First-principles data

methylated amorphous SiO2 with 2.8 Si-CH3/nm² and 1.4 OH/nm² (model of SiOCH), reaction OH* + toluidine → C7H8N* + H2O (toluidine = p-toluidine), 1.45 nm² supercell, gas pressure 10 Pa by transition-state theory on HSE06-D3(BJ)//r2SCAN+rVV10 (remark: not checked against measurements; one patch of a glass that a learned potential made; the slab may have a lower form) => Arrhenius activation energy of desorption of the gaseous product (250 °C) 0.21 eV, log10 of the rate constant of desorption of the gaseous product in s⁻¹ (250 °C) 12.4